Computed values

* KLiO5Si2 in P21, mobile holes (h⁺): r2SCAN + SOC (remark: The holes are so heavy that they may hop rather than move in bands, which the calculation assumes) Seebeck coefficient at 600 K (doping 1e+18 per cm³) 844 μV/K, Seebeck coefficient at 600 K (doping 1e+19 per cm³) 646 μV/K, Seebeck coefficient at 600 K (doping 1e+20 per cm³) 447 μV/K, Seebeck coefficient at 600 K (doping 1e+21 per cm³) 246 μV/K
* Mg2O6SnZr in R3, conduction electrons: r2SCAN + SOC Seebeck coefficient at 600 K (doping 1e+18 per cm³) -630 μV/K, Seebeck coefficient at 600 K (doping 1e+19 per cm³) -435 μV/K, Seebeck coefficient at 600 K (doping 1e+20 per cm³) -262 μV/K, Seebeck coefficient at 600 K (doping 1e+21 per cm³) -125 μV/K
* wurtzite InAs in P63mc, holes: r2SCAN + SOC (remark: The undoped crystal's own electrons and holes change the coefficient by 10 μV/K or more up to 10¹⁸ per cm³ at 300 K, up to 10¹⁹ at 600 K and up to 10¹⁹ at 900 K, and the second set's often at heavier doping and lower temperature too. Those values, of which some even have their sign reversed, hang on the gap, and on giving electrons and holes the same relaxation time. r2SCAN usually makes a gap too narrow. HSE06 gives these bands a gap of 0.36 eV) Seebeck coefficient at 600 K (doping 1e+18 per cm³) -85 μV/K, Seebeck coefficient at 600 K (doping 1e+19 per cm³) 244 μV/K, Seebeck coefficient at 600 K (doping 1e+20 per cm³) 173 μV/K, Seebeck coefficient at 600 K (doping 1e+21 per cm³) 73 μV/K
* CdBr2 in P63mc, electrons: r2SCAN + SOC Seebeck coefficient at 600 K (doping 1e+18 per cm³) -426 μV/K, Seebeck coefficient at 600 K (doping 1e+19 per cm³) -234 μV/K, Seebeck coefficient at 600 K (doping 1e+20 per cm³) -85 μV/K
* Cd2GeP4Sn in I-4, conduction electrons: r2SCAN + SOC Seebeck coefficient at 600 K (doping 1e+18 per cm³) -286 μV/K, Seebeck coefficient at 600 K (doping 1e+19 per cm³) -122 μV/K, Seebeck coefficient at 600 K (doping 1e+20 per cm³) -88 μV/K
* AgAlTeS in I212121, holes: HSE06 + SOC Seebeck coefficient at 600 K (doping 1e+18 per cm³) 638 μV/K, Seebeck coefficient at 600 K (doping 1e+19 per cm³) 443 μV/K, Seebeck coefficient at 600 K (doping 1e+20 per cm³) 270 μV/K, Seebeck coefficient at 600 K (doping 1e+21 per cm³) 136 μV/K
* HfO8SrV2 in C2/m, conduction electrons: HSE06 + SOC Seebeck coefficient at 600 K (doping 1e+18 per cm³) -627 μV/K, Seebeck coefficient at 600 K (doping 1e+19 per cm³) -430 μV/K, Seebeck coefficient at 600 K (doping 1e+20 per cm³) -237 μV/K, Seebeck coefficient at 600 K (doping 1e+21 per cm³) -71 μV/K
* Mg2O4Si in P-3m1, conduction electrons: HSE06 + SOC Seebeck coefficient at 600 K (doping 1e+18 per cm³) -470 μV/K, Seebeck coefficient at 600 K (doping 1e+19 per cm³) -276 μV/K, Seebeck coefficient at 600 K (doping 1e+20 per cm³) -108 μV/K
* Al2S4Sr in Fddd, mobile holes (h⁺): HSE06 + SOC Seebeck coefficient at 600 K (doping 1e+18 per cm³) 690 μV/K, Seebeck coefficient at 600 K (doping 1e+19 per cm³) 492 μV/K, Seebeck coefficient at 600 K (doping 1e+20 per cm³) 295 μV/K, Seebeck coefficient at 600 K (doping 1e+21 per cm³) 104 μV/K
* Zr2TiSe6 in C2/m, electrons: r2SCAN + SOC (remark: The undoped crystal's own electrons and holes change the coefficient by 10 μV/K or more up to 10¹⁹ per cm³ at 300 K, up to 10²⁰ at 600 K and up to 10²⁰ at 900 K, and the second set's often at heavier doping and lower temperature too. Those values, of which some even have their sign reversed, hang on the gap, and on giving electrons and holes the same relaxation time. r2SCAN usually makes a gap too narrow. HSE06 gives these bands a gap of 0.47 eV) Seebeck coefficient at 600 K (doping 1e+18 per cm³) 47 μV/K, Seebeck coefficient at 600 K (doping 1e+19 per cm³) 11 μV/K, Seebeck coefficient at 600 K (doping 1e+20 per cm³) -202 μV/K, Seebeck coefficient at 600 K (doping 1e+21 per cm³) -118 μV/K
* F3O4PSn3 in R3, mobile holes (h⁺): r2SCAN + SOC Seebeck coefficient at 600 K (doping 1e+18 per cm³) 816 μV/K, Seebeck coefficient at 600 K (doping 1e+19 per cm³) 618 μV/K, Seebeck coefficient at 600 K (doping 1e+20 per cm³) 420 μV/K, Seebeck coefficient at 600 K (doping 1e+21 per cm³) 221 μV/K
* half-Heusler AuScSn, conduction electrons: r2SCAN + SOC (remark: The undoped crystal's own electrons and holes change the coefficient by 10 μV/K or more up to 10¹⁹ per cm³ at 300 K, up to 10²⁰ at 600 K and up to 10²⁰ at 900 K, and the second set's often at heavier doping and lower temperature too. Those values hang on the gap, and on giving electrons and holes the same relaxation time. r2SCAN usually makes a gap too narrow. HSE06 gives these bands a gap of 0.17 eV) Seebeck coefficient at 600 K (doping 1e+18 per cm³) -29 μV/K, Seebeck coefficient at 600 K (doping 1e+19 per cm³) -56 μV/K, Seebeck coefficient at 600 K (doping 1e+20 per cm³) -182 μV/K, Seebeck coefficient at 600 K (doping 1e+21 per cm³) -86 μV/K
* Ga2Te3 in Cc, mobile holes (h⁺): r2SCAN + SOC (remark: The undoped crystal's own electrons and holes change the coefficient by 10 μV/K or more up to 10¹⁸ per cm³ at 900 K, and the second set's often at heavier doping and lower temperature too. Those values hang on the gap, and on giving electrons and holes the same relaxation time. r2SCAN usually makes a gap too narrow. HSE06 gives these bands a gap of 1.15 eV) Seebeck coefficient at 600 K (doping 1e+18 per cm³) 509 μV/K, Seebeck coefficient at 600 K (doping 1e+19 per cm³) 317 μV/K, Seebeck coefficient at 600 K (doping 1e+20 per cm³) 156 μV/K, Seebeck coefficient at 600 K (doping 1e+21 per cm³) 62 μV/K
* Mg2SnF6 in P-31m, holes: HSE06 + SOC Seebeck coefficient at 600 K (doping 1e+18 per cm³) 700 μV/K, Seebeck coefficient at 600 K (doping 1e+19 per cm³) 502 μV/K, Seebeck coefficient at 600 K (doping 1e+20 per cm³) 308 μV/K, Seebeck coefficient at 600 K (doping 1e+21 per cm³) 144 μV/K
* BaTeF6 in Fdd2, electrons: r2SCAN + SOC (remark: The electrons are so heavy that they may hop rather than move in bands, which the calculation assumes) Seebeck coefficient at 600 K (doping 1e+18 per cm³) -720 μV/K, Seebeck coefficient at 600 K (doping 1e+19 per cm³) -522 μV/K, Seebeck coefficient at 600 K (doping 1e+20 per cm³) -324 μV/K, Seebeck coefficient at 600 K (doping 1e+21 per cm³) -126 μV/K
* INaO3 in Pnma, conduction electrons: r2SCAN + SOC Seebeck coefficient at 600 K (doping 1e+18 per cm³) -696 μV/K, Seebeck coefficient at 600 K (doping 1e+19 per cm³) -498 μV/K, Seebeck coefficient at 600 K (doping 1e+20 per cm³) -302 μV/K, Seebeck coefficient at 600 K (doping 1e+21 per cm³) -125 μV/K
* AgZn2F5 in Cmcm, holes: r2SCAN + SOC Seebeck coefficient at 600 K (doping 1e+18 per cm³) 811 μV/K, Seebeck coefficient at 600 K (doping 1e+19 per cm³) 613 μV/K, Seebeck coefficient at 600 K (doping 1e+20 per cm³) 414 μV/K, Seebeck coefficient at 600 K (doping 1e+21 per cm³) 212 μV/K
* F6GeZn in R-3, conduction electrons: r2SCAN + SOC Seebeck coefficient at 600 K (doping 1e+18 per cm³) -504 μV/K, Seebeck coefficient at 600 K (doping 1e+19 per cm³) -308 μV/K, Seebeck coefficient at 600 K (doping 1e+20 per cm³) -131 μV/K
* Zr2SeS3 in C2/m, holes: HSE06 + SOC Seebeck coefficient at 600 K (doping 1e+18 per cm³) 608 μV/K, Seebeck coefficient at 600 K (doping 1e+19 per cm³) 413 μV/K, Seebeck coefficient at 600 K (doping 1e+20 per cm³) 233 μV/K, Seebeck coefficient at 600 K (doping 1e+21 per cm³) 84 μV/K
* F10NbSb in P-1, conduction electrons: r2SCAN + SOC (remark: The electrons are so heavy that they may hop rather than move in bands, which the calculation assumes) Seebeck coefficient at 600 K (doping 1e+18 per cm³) -794 μV/K, Seebeck coefficient at 600 K (doping 1e+19 per cm³) -596 μV/K, Seebeck coefficient at 600 K (doping 1e+20 per cm³) -397 μV/K, Seebeck coefficient at 600 K (doping 1e+21 per cm³) -192 μV/K
* AlO6PtTa in P42nm, mobile holes (h⁺): HSE06 + SOC Seebeck coefficient at 600 K (doping 1e+18 per cm³) 797 μV/K, Seebeck coefficient at 600 K (doping 1e+19 per cm³) 599 μV/K, Seebeck coefficient at 600 K (doping 1e+20 per cm³) 400 μV/K, Seebeck coefficient at 600 K (doping 1e+21 per cm³) 201 μV/K
* Cu2Se3Si in Cmc21, mobile holes (h⁺): r2SCAN + SOC (remark: The undoped crystal's own electrons and holes change the coefficient by 10 μV/K or more up to 10¹⁸ per cm³ at 900 K, and the second set's often at heavier doping and lower temperature too. Those values hang on the gap, and on giving electrons and holes the same relaxation time. r2SCAN usually makes a gap too narrow. HSE06 gives these bands a gap of 1.68 eV) Seebeck coefficient at 600 K (doping 1e+18 per cm³) 669 μV/K, Seebeck coefficient at 600 K (doping 1e+19 per cm³) 472 μV/K, Seebeck coefficient at 600 K (doping 1e+20 per cm³) 282 μV/K, Seebeck coefficient at 600 K (doping 1e+21 per cm³) 126 μV/K
* Al3Mo in C2/m, conduction electrons: r2SCAN + SOC (remark: The undoped crystal's own electrons and holes change the coefficient by 10 μV/K or more up to 10¹⁹ per cm³ at 300 K, up to 10²⁰ at 600 K and up to 10²⁰ at 900 K, and the second set's often at heavier doping and lower temperature too. Those values hang on the overlap, and on giving electrons and holes the same relaxation time. HSE06 gives these bands a gap of 0.09 eV) Seebeck coefficient at 600 K (doping 1e+18 per cm³) -47 μV/K, Seebeck coefficient at 600 K (doping 1e+19 per cm³) -53 μV/K, Seebeck coefficient at 600 K (doping 1e+20 per cm³) -87 μV/K, Seebeck coefficient at 600 K (doping 1e+21 per cm³) -83 μV/K
* CdC2O4·3H2O in P-1, conduction electrons: HSE06 + SOC (remark: The electrons are so heavy that they may hop rather than move in bands, which the calculation assumes) Seebeck coefficient at 600 K (doping 1e+18 per cm³) -783 μV/K, Seebeck coefficient at 600 K (doping 1e+19 per cm³) -584 μV/K, Seebeck coefficient at 600 K (doping 1e+20 per cm³) -385 μV/K, Seebeck coefficient at 600 K (doping 1e+21 per cm³) -183 μV/K
* CaNbO6V in P-31c, mobile holes (h⁺): HSE06 + SOC Seebeck coefficient at 600 K (doping 1e+18 per cm³) 809 μV/K, Seebeck coefficient at 600 K (doping 1e+19 per cm³) 611 μV/K, Seebeck coefficient at 600 K (doping 1e+20 per cm³) 412 μV/K, Seebeck coefficient at 600 K (doping 1e+21 per cm³) 218 μV/K
* InO6Sr2Ta in C2/m, conduction electrons: HSE06 + SOC Seebeck coefficient at 600 K (doping 1e+18 per cm³) -533 μV/K, Seebeck coefficient at 600 K (doping 1e+19 per cm³) -337 μV/K, Seebeck coefficient at 600 K (doping 1e+20 per cm³) -162 μV/K, Seebeck coefficient at 600 K (doping 1e+21 per cm³) -90 μV/K
* zircon-type ErO4V, conduction electrons: HSE06 hybrid DFT Seebeck coefficient at 600 K (doping 1e+18 per cm³) -600 μV/K, Seebeck coefficient at 600 K (doping 1e+19 per cm³) -402 μV/K, Seebeck coefficient at 600 K (doping 1e+20 per cm³) -212 μV/K, Seebeck coefficient at 600 K (doping 1e+21 per cm³) -70 μV/K
* Bi2O13P4 in C2/c, mobile holes (h⁺): r2SCAN + SOC Seebeck coefficient at 600 K (doping 1e+18 per cm³) 752 μV/K, Seebeck coefficient at 600 K (doping 1e+19 per cm³) 554 μV/K, Seebeck coefficient at 600 K (doping 1e+20 per cm³) 356 μV/K, Seebeck coefficient at 600 K (doping 1e+21 per cm³) 163 μV/K
* Ba5Cd2Sb4O2 in C2/m, electrons: HSE06 + SOC Seebeck coefficient at 600 K (doping 1e+18 per cm³) -254 μV/K, Seebeck coefficient at 600 K (doping 1e+19 per cm³) -323 μV/K, Seebeck coefficient at 600 K (doping 1e+20 per cm³) -143 μV/K
* La2O5Sn in Pbam, mobile holes (h⁺): HSE06 + SOC Seebeck coefficient at 600 K (doping 1e+18 per cm³) 736 μV/K, Seebeck coefficient at 600 K (doping 1e+19 per cm³) 538 μV/K, Seebeck coefficient at 600 K (doping 1e+20 per cm³) 341 μV/K, Seebeck coefficient at 600 K (doping 1e+21 per cm³) 157 μV/K
* C2H4AgN5O5 in Cc, conduction electrons: HSE06 + SOC (remark: The electrons are so heavy that they may hop rather than move in bands, which the calculation assumes) Seebeck coefficient at 600 K (doping 1e+18 per cm³) -811 μV/K, Seebeck coefficient at 600 K (doping 1e+19 per cm³) -613 μV/K, Seebeck coefficient at 600 K (doping 1e+20 per cm³) -414 μV/K, Seebeck coefficient at 600 K (doping 1e+21 per cm³) -214 μV/K
* As2BaCa in P-62m, conduction electrons: r2SCAN + SOC (remark: The undoped crystal's own electrons and holes change the coefficient by 10 μV/K or more up to 10¹⁸ per cm³ at 300 K, up to 10¹⁹ at 600 K and up to 10²⁰ at 900 K, and the second set's often at heavier doping and lower temperature too. Those values hang on the gap, and on giving electrons and holes the same relaxation time. r2SCAN usually makes a gap too narrow. HSE06 gives these bands a gap of 0.46 eV) Seebeck coefficient at 600 K (doping 1e+18 per cm³) -196 μV/K, Seebeck coefficient at 600 K (doping 1e+19 per cm³) -246 μV/K, Seebeck coefficient at 600 K (doping 1e+20 per cm³) -217 μV/K, Seebeck coefficient at 600 K (doping 1e+21 per cm³) -33 μV/K